Sr2AgAu6Zn in C2/m / r²SCAN / mean Bader basin volume (Sr) 20.3 Å³ / mean Bader basin volume (Ag) 21.2 Å³ / mean Bader basin volume (Au) 26.6 Å³ / mean Bader basin volume (Zn) 14.2 Å³
orthorhombic Sr₃BCNCl₂ in Pnma, orthorhombic / r²SCAN / mean Bader basin volume (Sr) 18.8 Å³ / mean Bader basin volume (B) 5.5 Å³ / mean Bader basin volume (C) 25.2 Å³ / mean Bader basin volume (N) 23.3 Å³ / mean Bader basin volume (Cl) 31.6 Å³
LiSr2ScB4O10 in P21/c / r²SCAN / mean Bader basin volume (Li) 3.2 Å³ / mean Bader basin volume (Sr) 16.7 Å³ / mean Bader basin volume (Sc) 8.2 Å³ / mean Bader basin volume (B) 1.5 Å³ / mean Bader basin volume (O) 14.9 Å³
CaLa2BiO6 in R3 / r²SCAN / mean Bader basin volume (Ca) 11.8 Å³ / mean Bader basin volume (La) 19.7 Å³ / mean Bader basin volume (Bi) 16.1 Å³ / mean Bader basin volume (O) 15.5 Å³
monoclinic In₆Sn₂Bi in C2/c, monoclinic / r²SCAN / mean Bader basin volume (In) 26.6 Å³ / mean Bader basin volume (Sn) 29.8 Å³ / mean Bader basin volume (Bi) 33.8 Å³
rhombohedral Na₆IF₁₂ in R-3, rhombohedral / r²SCAN / mean Bader basin volume (Na) 8.6 Å³ / mean Bader basin volume (I) 10.5 Å³ / mean Bader basin volume (F) 18.0 Å³
triclinic C₁₈H₁₂N₂O₂ in P-1, triclinic / r²SCAN+rVV10 / mean Bader basin volume (C) 10.0 Å³ / mean Bader basin volume (H) 5.9 Å³ / mean Bader basin volume (O) 16.6 Å³ / mean Bader basin volume (N) 12.9 Å³
orthorhombic BaZrF₆ in Cmme, orthorhombic / r²SCAN / mean Bader basin volume (Ba) 23.5 Å³ / mean Bader basin volume (Zr) 9.3 Å³ / mean Bader basin volume (F) 14.3 Å³
triclinic BaRe₂O₈·H₂O in P-1, triclinic / r²SCAN / mean Bader basin volume (Ba) 24.1 Å³ / mean Bader basin volume (Re) 11.5 Å³ / mean Bader basin volume (O) 17.5 Å³ / mean Bader basin volume (H) 2.1 Å³
orthorhombic YMg₁₀Ag₂ in Fmmm, orthorhombic / r²SCAN / mean Bader basin volume (Y) 22.2 Å³ / mean Bader basin volume (Mg) 13.8 Å³ / mean Bader basin volume (Ag) 43.0 Å³
cubic BaPdSi in P2₁3, cubic / r²SCAN / mean Bader basin volume (Ba) 27.2 Å³ / mean Bader basin volume (Pd) 26.1 Å³ / mean Bader basin volume (Si) 21.9 Å³
tetragonal Zr₂TaAl₂ in P4/mbm, tetragonal / r²SCAN / mean Bader basin volume (Zr) 16.3 Å³ / mean Bader basin volume (Ta) 24.8 Å³ / mean Bader basin volume (Al) 19.7 Å³